Computed values

formula, space group, case, theory, result
Ag2CuSnTe4, I-42m, "(100) surface, 15.3 Å film", HISS, calculated VBM–CBM gap 0.00 eV
Hf6MnZn5, Immm, "(001) facet, film 6.8 angstroms in thickness", vdW-DF-cx, calculated VBM–CBM gap 0.00 eV
Zr4NiCu, I422, -, DFT-PBEsol, density of states within about 0.4 eV of the Fermi energy 1.147 states/eV per atom
LaRuSbO6, P312, "(11-20) facet, film 10.5 angstroms in thickness", DFT-HSE06, mean nearest-neighbour distance 1.942 Å; height difference between the highest and lowest nuclei in the film 9.679 Å; shortest nearest-neighbor distance 1.714 Å
ZrIrSi, Pnma, "(100) facet, film 9.8 angstroms in thickness", r2SCAN+SOC, vacuum work function 4.83 eV
TaTcIrAl, F-43m, "Nb_Ta, 25% Nb doping", MN15-L, density of states within about 0.4 eV of the Fermi energy 0.070 states/eV per atom
Ba2RhNi, R3m, -, PET-OMat-S (machine-learned potential), second-order elastic constant C11 60.75 GPa; second-order elastic constant C12 20.74 GPa; second-order elastic constant C13 -0.06 GPa; second-order elastic constant C33 -0.21 GPa; second-order elastic constant C44 -0.02 GPa
U2SbN2, I4/mmm, "(101) surface, 3.6 Å film", DFT-PBEsol, vacuum work function 2.62 eV